| formula | symmetry | case | functional | result |
|---|---|---|---|---|
| IrMg2Si2 | C2/m | 193Ir Mössbauer spectrum | DFT (r2SCAN) | Ir Mössbauer isomer shift with respect to iridium metal 0.49 mm/s |
| RhNiCa2N2 | Pmmm | - | DFT (r2SCAN) | ρ × λ (worst axis) 152 ×10⁻¹⁶ Ω m² |
| Ga5Ir6Sc | Cmmm | - | DFT (r2SCAN) | formation energy per atom -0.59 eV atom⁻¹ |
| K3Y2PuO6 | C2/m | - | DFT (r2SCAN) | shortest Y–O bond length 2.31 angstrom; shortest Pu–O bond length 2.37 angstrom; shortest K–O bond length 2.76 angstrom |
| MgSc3 | Immm | - | DFT (r2SCAN) | formation energy per atom 0.02 eV atom⁻¹ |
| Ir3Co | R-3m | - | DFT (r2SCAN) | electric field gradient (EFG) Vzz at cobalt nuclei -1.83 ×10²¹ V/m²; Co quadrupolar asymmetry parameter ηQ 0.00; magnitude of the Co quadrupole coupling constant 18.5 MHz; highest Co NQR frequency 3.97 MHz |
| Co2CuAgF8 | Cmmm | - | r2SCAN+U | formation energy per atom -1.95 eV atom⁻¹ |
| VRbCs2F6 | R-3m | - | hybrid DFT (HSE06) | max. abs. magnetic moment per V atom (within atomic spheres) 1.55 μ_B |